Calculated properties

α-Al2O3 (surface orientation (1-102), no adsorbates), ordered monolayer of the amine C10H6F17N (R-NH2 → RNH2*, R = 1H,1H,2H,2H-perfluorodecyl), grafting density 3.08 molecules/nm², 3 per simulation cell
functional: rev-vdW-DF2
remark: not checked against measurements
reaction energy per molecule (from the uncoated surface and the gas, negative if favourable): -2.42 eV
reaction energy per area (from the uncoated surface and the gas, negative if favourable): -7.5 eV/nm²

one Cl atom on free-standing monolayer H-phase WSe2 with the closest cross-face pair of Se vacancies
functional: r²SCAN+rVV10
remark: bonds of the sheet break open
zero-point correction to the barrier to pass through the sheet from where it lands: 0.00 eV

orthorhombic (Pca2_1) HfO2(111) ferroelectric capacitor with Ru(0001) electrodes at zero bias, 6 cation planes thick, hcp Ru strained to fit the film, abrupt single-domain model, polarization counted from cubic fluorite, with 1/2 N added for each outermost cation at its top interface, polarized toward the top interface
functional: r²SCAN+rVV10
remark: not checked against measurements
out-of-plane polarization in the film's middle as a share of the bulk's: 114 %

H-elimination step cyclo[CCCH2CH2CCCH2CH2]* → cyclo[CCCH2CH2CCCH2CH]* + H* on an Ir(100) slab
functional: rev-vdW-DF2
remark: this method missed its lab check
activation barrier from the adsorbed reactant: 0.83 eV

orthorhombic Hf0.5Zr0.5O2 between W(001) electrodes with 6.0 more O per nm², O atom (bonded to 2 W at 2.03 to 2.45 Å and 2 Hf at 2.12 to 2.35 Å; 2.4 Å from the defect's centre; 1.7 Å into the orthorhombic Hf0.5Zr0.5O2 from the electrode's outer plane that the polarization points away from) at interstitial H (0.9 Å outside the electrode's outer plane that the polarization points away from) in a stack
functional: r²SCAN ΔSCF
remark: atoms' shifts narrowly missed their lab check; one small model of the interface; the stack has a lower, rebuilt form; the shift's zero is unsure by a few tenths of an eV
core-level O 1s binding-energy shift (relative to the mean line 3 to 5.5 Å from the metal in the orthorhombic Hf0.5Zr0.5O2 without the defect): -0.68 eV

planar-constrained hexagonal h-GaN with 12.5% of the cations replaced by Mg and 12.5% by Ge, no applied stress, one SQS realization with cell contents Ga36Mg6Ge6N48
functional: r²SCAN+rVV10
remark: not checked against measurements
lattice constant a: 3.332 Å
lattice constant c: 4.603 Å

wurtzite AlN (P6_3mc), V(N)–Si(Al) pair, charge -1, spin 1/2, about Cs symmetry, nucleus: Si with 3 N at 1.83 to 1.87 Å, part of the defect, 2.78 Å from the atom with the most spin
functional: r²SCAN on HSE06 geometries
net spin on the atom (in its Voronoi cell): 0.081 electrons

amorphous In-Ga-Zn oxide (In:Ga:Zn = 2:1:2), nearest metal to an H on metal at an O vacancy holding one H (charge -1; with two electrons trapped on metals)
functional: r2SCAN meta-GGA
remark: such values missed their lab check; a learned potential made the glass; most sites may ionize in a larger cell; some sites include a lasting rearrangement of the glass; most sites are probably less stable than at charge +1
size of the quadrupole coupling C_Q of ⁷¹Ga (mean over 7 sites where that is Ga): 19.6 MHz
size of the quadrupole coupling C_Q of ⁷¹Ga (lowest of 7 sites where that is Ga): 11.7 MHz
size of the quadrupole coupling C_Q of ⁷¹Ga (highest of 7 sites where that is Ga): 25.9 MHz
scatter (1σ) of the size of the quadrupole coupling C_Q of ⁷¹Ga (over 7 sites where that is Ga): 4.8 MHz
size of the quadrupole coupling C_Q of ⁷¹Ga (mean over the 4 sites where it's bonded to 3 O and 1 H): 20.4 MHz
size of the quadrupole coupling C_Q of ⁷¹Ga (mean over the 3 sites where it's bonded to 4 O and 1 H): 18.5 MHz

cubic AlSc (Pm-3m), Cr(Sc)
functional: r2SCAN meta-GGA
remark: not checked against measurements
solution energy (against bulk Cr and bulk Sc): 1.10 eV

zincite (OZn), interstitial Fe (Fe(i)) diffusion, path: the lowest for long-range travel within one plane, charge +2
functional: DFT (PBEsol)
remark: a rival form or path lies close; the supercell may bias an open shell's anisotropy; not checked against measurements
lowest principal value of the saddle's elastic dipole less the ground state's orientation average (positive if it expands the crystal): 1.7 eV
middle principal value of the saddle's elastic dipole less the ground state's orientation average (positive if it expands the crystal): 2.6 eV
highest principal value of the saddle's elastic dipole less the ground state's orientation average (positive if it expands the crystal): 4.6 eV

the reaction Ni(CH2CHCH2)(Cp)* → Ni(CH2CHCH)(Cp)* + H* on Ni-terminated δ-Ni2Si(100) (axes b < a < c) precovered with 2.9 N(CH3)2 per nm², 1.05 nm² cell
functional: RPBE//rev-vdW-DF2
remark: the surface itself rearranges; the layer rearranges into a higher form than its reference, and a lower one may exist; it binds differently on the clean surface
energy of the transition state less that on the clean surface, both relative to the gas: 2.99 eV

bare m-ZrO2(-111) surface, reaction Zr(CH3COO)2* + CH3COOH(g) → Zr(CH3COO)3* + H* (on O) at a top Zr atom (originally bonded to 6 O), in-plane supercell area: 1.33 nm2
functional: ωB97M-V//r²SCAN+rVV10
remark: not checked against measurements; a state may be metastable
reaction energy of the ligand's uptake: -2.01 eV

adsorbed AlCl2 on Al-terminated Ni2Al3(10-11)
functional: rev-vdW-DF2
net Bader charge on the adsorbate: -0.85 e
work function change on adsorption (one adsorbate per 1.21 nm²): 0.88 eV
highest harmonic wavenumber of the adsorbate: 506 cm-1

TiSi2 (Fddd), Ca migration by the vacancy mechanism, on Si's site, paired with a vacancy of Si, axes a < b < c
functional: r2SCAN meta-GGA
remark: not checked against measurements; activation energies built on it missed their lab check
migration barrier (along [1-10]): 1.76 eV
upper bound on the migration barrier (in all three dimensions): 1.79 eV
top of the highest hop in which the guest moves (above the lowest guest-vacancy pair): 1.74 eV

α-cristobalite SiO2(101) with a single-silanol density of 4.9 nm⁻², band of the rock of OH2 bonded to La (mixed with the wag of OH2 bonded to La; one mode per cell) at the reacting site after the step La-O-H* + Hf(NMe2)4 → La-O-Hf(NMe2)3* + HNMe2 (earlier: LaCp3 binds at O-H and loses Cp as CpH, then H2O replaces the grafted group's Cp with OH, releasing CpH (twice)), slab model with a cell area of 1.6 nm²
functional: DFT (PBEsol)
remark: such values missed their lab check in r2SCAN+rVV10; another conformer than in r2SCAN+rVV10; other bonds also changed, which the equation doesn't show; the product may have lower forms
harmonic wavenumber: 884 cm-1

amorphous GeS2, one Cl2 molecule, at one cell's lowest site, centred 3.49 Å from the nearest atom of the undisturbed glass, closest contact Cl to S 2.54 Å
functional: PBE0-D3(BJ) on r²SCAN+rVV10 geometries
remark: not checked against measurements; a learned potential made the glass; for the intact gas, which may also react with the glass
solution energy (from the free gas, negative if bound): -0.57 eV

amorphous 2:1:3 indium-gallium-zinc oxide, O atom (neighbours Ga at 1.87 Å (which has 5 O), Zn at 1.95 Å (4 O), In at 2.03 Å (5 O); 2.87 Å from the defect) at interstitial H (charge -1; as H on metal; nearest metals Zn at 1.5 Å, Zn at 1.8 Å, Zn at 1.9 Å, Zn at 2.9 Å and Zn at 3.4 Å)
functional: HSE06 on r²SCAN geometries
remark: such values missed their lab check; a learned potential made the glass; usually not the lowest form at this charge; includes a lasting rearrangement of the glass
quadrupole coupling C_Q of ¹⁷O: 4.51 MHz
field-gradient asymmetry η: 0.32

cubic ordered In0.25Al0.75As (P-43m), Fe(i), ordered alloy, at the chemical-potential limit that minimizes the defect formation energy, μ_Fe = 0 eV referenced to the element
functional: r²SCAN with HSE06 band edges
remark: a lower state may be missing; an unsure finite-size correction; not checked against measurements
formation energy with Fermi level at valence band top (charge +3): 0.68 eV

transformation of H2O2 plus Sn(OH)(OSnOH) into Sn(OH)(OOH) plus Sn(OH)2 under aqueous conditions, solutes in molecular (undissociated) form, 1 M in pure water, implicit solvation only
functional: PBE0-D3(BJ)/SMD//B3LYP-D4
remark: checked against only a few measurements
Gibbs energy of reaction at 25 °C: -2.0 kJ/mol

gaseous W(PF3)4, name: tetrakis(trifluorophosphine)tungsten
functional: ωB97M-V//ωB97X-D3(BJ)
remark: not checked against measurements
vertical ionization energy: 8.67 eV
adiabatic ionization energy: 8.07 eV
vertical electron affinity: 2.19 eV
adiabatic electron affinity: 2.55 eV
anion vertical detachment energy: 2.87 eV

monolayer of MoS2, then modified (S replaced by 2 O: 2.9 per nm²), recoil ejection of SO2 from the surface, kick along the outward normal to the group SO2 as a whole with ligands that it shared with its neighbours, which has 1 S-O and 1 O-Mo bonds to the surface and whose S lies 0.87 Å below the highest atom, 1.40 nm² cell at 0 K, one trajectory after a recoil of 2.577 eV
functional: r²SCAN molecular dynamics
remark: may be off, as the trajectory didn't conserve energy well
rise of the SO2 (at 20.04 fs): 0.520 Å
rise of the SO2 (at 44.04 fs): 1.01 Å
rise of the SO2 (at 80.04 fs): 1.52 Å
rise of the SO2 (at 266.04 fs): 2.01 Å
rise of the SO2 (at 401.03 fs): 2.50 Å
rise of the SO2 (at 452.03 fs): 3.02 Å

clean (-111) surface of monoclinic ZrO2, ordered monolayer of the thiol C11H22S (R-SH → RS* + H*, R = undec-10-enyl, H* on a surface anion), grafting density 4.51 molecules/nm², 2 per simulation cell
functional: r²SCAN+rVV10 on rev-vdW-DF2 geometries
remark: not checked against measurements; protons moved, so the layer isn't quite the equation's product
reaction energy per molecule (from the uncoated surface and the gas, negative if favourable): -2.04 eV

glassy WO3, reaction W-O + NH3 → W-NH2 + H-O of one molecule with one W-O bond, pre-reaction complex, site: 1.83 Å W–O bond selected for low product energy, W coordinated by 6 O, leaving O by 2 W, angle to the bond 112°
functional: r²SCAN+rVV10
remark: a learned potential made the glass; other bonds change too; its cells are open ones, with large voids
Bader charge of the attacked W: 3.03 e
Bader charge of the leaving O: -1.04 e
Bader charge of the molecule's N: -1.23 e
Bader charge of the transferred H: 0.51 e

dissociation of adsorbed Si2H6 into 2 adsorbed SiH3 on Ru(10-15) at an O precoverage of 8.9 nm⁻², periodic surface cell of 1.35 square nanometres
functional: RPBE//rev-vdW-DF2
remark: the layer rearranges into a higher form than its reference, and a lower one may exist; the search may have missed a lower arrangement of the layer
reverse activation barrier from the separately adsorbed products: 2.53 eV
energy of the transition state relative to the gas-phase reactant: 0.54 eV